DFT results

rhombohedral InSbSe₂Te [R3m], -2% (0001) biaxial strain
functional: MACE-MPA-0+D3(BJ) (machine-learned potential)
volume: 27 Å³/atom

WMoIrPt [Pmm2]
functional: PBE
formation energy: -0.3 eV/atom

cubic Li₃Zn [Fm3̄m], lattice parameters set to Li₃Au values
functional: vdW-DF2
remark: without LO-TO splitting
highest zone-center phonon: 378 cm-1

tetragonal Ba₂ScNbO₆ [P4/mmm], +2% uniaxial strain parallel to [110]
functional: r2SCAN
calculated band gap: 0.9 eV

orthorhombic GeSi₂O₆ [C222], under 12 GPa pressure
functional: rigid-ion Morse (force field)
volume: 14 Å³/atom

orthorhombic Pt₅Ni₃ [Cmm2], +2% (100) biaxial strain
functional: PBE
longest distance from Ni to its first shell of neighbours: 2.913 Å
strain normal to the (100) plane: -1.518 %

tetragonal NiCoPd [I4mm]
functional: MACE-MPA-0 (machine-learned potential)
lowest optical phonon at the zone centre (negative if imaginary): 127.8 cm⁻¹

hexagonal BaAlSi [P6̄m2]
functional: r2SCAN+D3(BJ)
density of states within about 0.2 eV of the Fermi level: 0.461 states/eV per atom
mean Fermi velocity: 4.952 10⁵ m/s

monoclinic Cd₂Zn₂Se₃Te [Pm]
functional: vdW-DF
volume: 30 Å³/atom

monoclinic AgP₂ [P2₁/c]
functional: PW91
lowest optical phonon at the zone centre (negative if imaginary): 56.56 cm⁻¹

tetragonal Ba₂ZrSnO₆ [P4/mmm]
functional: PBEsol
density: 6.682 g/cm³
mean distance to the nearest neighbour: 2.244 Å
lattice constant a: 4.175 Å
lattice constant c: 8.279 Å
mean distance from the Sn site to its 6 nearest neighbours: 2.075 Å

WMo3N4 [P3m1], -1.6% biaxial strain in the (0001) plane
functional: LDA
volume: 9 Å³/atom

monoclinic FeNiB₂ [P2/c]
functional: MACE-MPA-0 (machine-learned potential)
formation energy: -0.3 eV/atom

SnGeSi2O8 [Pmmm]
functional: LDA
hole mass (harmonic mean over directions): 1.413 m_e

AlGa2PAs2 [Imm2]
functional: PBE
remark: doubtful
static dielectric constant: 14

cubic K₂HgNiF₆ [Fm3̄m]
functional: PBE+U
magnetic moment: 0.0 μB/atom